Simulation summary

* tellurium(IV) oxide (P$\bar{4}$2$_1$m): r2SCAN static dielectric constant 15.2; vs lab value: TeO2 (paratellurite, P41212): static permittivity = 23.44 (single crystal, 300 K)
* Cu2 Hf1 S5 Sr2 (C2/m): r2SCAN static dielectric constant 23.1
* O5 Sc2 Zr1 (P$\bar{1}$): LDA static dielectric constant 20.7
* rubidium hexafluorozirconate (P$\bar{3}$m1): r2SCAN static dielectric constant 7.9
* O6 Sc1 Ta1 Ti1 (C2/m): r2SCAN static dielectric constant 52.1
* Ba1 O10 Sc2 Si3 (P2$_1$/m): r2SCAN static dielectric constant 10.2
* CsNbB2O6 (Pmn21): r2SCAN static dielectric constant 9.6
* Ce1 N6 Sr2 Ta2 (I4/mmm): r2SCAN static dielectric constant 38.2
* β-mercury diiodate: r2SCAN+rVV10 static dielectric constant 13.9
* chalcopyrite zinc germanium diphosphide: r2SCAN static dielectric constant 12.2; vs lab value: static permittivity = 11.48 (chalcopyrite)
* sodium hexafluorohafnate(IV) (C2/c): r2SCAN static dielectric constant 12.4
* barium zinc oxide (P3$_1$21): r2SCAN static dielectric constant 13.6
* Ca1 Li2 O4 Ti1 (I$\bar{4}$2m): r2SCAN static dielectric constant 10.6
* Hg1 K2 Te2 (Ibam): r2SCAN+rVV10 static dielectric constant 10.1
* Ac1 Bi1 O2 Se1 (Amm2): r2SCAN static dielectric constant 25.9
* LiCuS (P4/nmm): r2SCAN static dielectric constant 18.6
* monoclinic F6KLuRb2: r2SCAN static dielectric constant 7.3
* Al2 F12 Li1 Na5 (R3): r2SCAN static dielectric constant 8.6
* Be3 F10 K2 Li2 (P2/c): r2SCAN+rVV10 static dielectric constant 6.0
* barium difluoride (P$\bar{3}$m1): r2SCAN+rVV10 static dielectric constant 9.9; vs lab value: BaF2 (fluorite, Fm-3m): static permittivity = 7.33 (single crystal, at 1 MHz)
* Al1 K2 Te4 Tl1 (I$\bar{4}$2m): PBEsol static dielectric constant 13.6
* Nb1 O6 Sc1 Ti1 (P4$_2$): r2SCAN static dielectric constant 45.8
* sodium lithium sulfate (I$\bar{4}$): r2SCAN static dielectric constant 6.3
* Al1 As1 Ca2 O6 (P2$_1$/c): r2SCAN static dielectric constant 16.5
* Ca1 Li1 Mg1 N3 Si1 (C2/m): r2SCAN static dielectric constant 13.6
* FeOCl-type scandium oxide chloride (Pmmn): HSE06 static dielectric constant 7.4
* tetragonal niobium oxide phosphate: r2SCAN static dielectric constant 11.1
* zirconium pyrovanadate (R$\bar{3}$m): r2SCAN static dielectric constant 14.0; vs lab value: ZrV2O7 (Pa-3): static permittivity = 15.8 (298 K, above 10 MHz, ceramic with some porosity)
* Hf1 Li2 Na2 Te4 (C2/m): r2SCAN static dielectric constant 26.3
* Lu2Zr3O9 (P-1): r2SCAN static dielectric constant 20.7
* Be2 F5 Li1 (C2): r2SCAN+rVV10 static dielectric constant 4.2
* Ag3 F11 Mg2 Pb2 (P$\bar{1}$): r2SCAN static dielectric constant 24.2